{"formula": "Mg₄GaSn", "sg": "P4/mmm, No. 123", "xc": "HSE", "density of electronic states g(E) within roughly 0.2 eV on either side of the Fermi level [states/eV per atom]": 0.316}
{"formula": "(101̄0) BaZrO₃ surface", "sg": "R3̄c, No. 167", "case": "5.1 Å slab", "xc": "HSE", "computed Eg [eV]": 4.08, "observed": "bulk BaZrO3 (cubic perovskite, Pm-3m): band gap 5.3 eV"}
{"formula": "MgCdHgS3", "sg": "Imm2", "xc": "PET-OMat-S (machine-learned potential)", "GH [GPa]": 17.43, "Hill Young's modulus EH [GPa]": 47.10, "Poisson's ratio (Voigt–Reuss–Hill average)": 0.351, "aggregate compressional wave velocity VP [km/s]": 4.007, "aggregate shear-wave velocity VS [km/s]": 1.919, "elastic Debye temperature θD [K]": 218.7}
{"formula": "Cd₂Zn₂S₃Se", "sg": "Amm2, No. 38", "case": "neutral V_Se, 32-atom cell, chemical potentials of the pure elements", "xc": "GGA-PBEsol", "ΔEf [eV]": 2.46}
{"formula": "(110) Pd₅CuIn₄ surface", "sg": "P4/mmm, No. 123", "case": "9.1 Å slab", "xc": "r²SCAN", "average nearest-neighbour interatomic distance [Å]": 2.700, "slab thickness between the outermost nuclei [Å]": 7.323, "smallest interatomic separation [Å]": 2.580}
{"formula": "NiZn₂Al₆", "sg": "P6̄2m, No. 189", "xc": "MACE-MPA-0 (machine-learned potential)", "remark": "without LO-TO splitting", "highest phonon wavenumber at q = 0 (without LO–TO splitting) [1/cm]": 291}
{"formula": "Ga₃Al₃PSb₅", "sg": "Pmm2, No. 25", "case": "As_Sb (site 4 of 5), site fraction 1/10", "xc": "DFT-LDA", "remark": "doubtful: it includes the strain energy of another functional's geometry", "substitution energy E_sub [eV]": -0.45}
{"formula": "Ti2Si3", "sg": "Fmmm", "case": "Sc substituting for Ti (11-fold site), 1 in 12", "xc": "SevenNet-l3i5 (machine-learned potential)", "substitution energy E_sub [eV]": -0.34}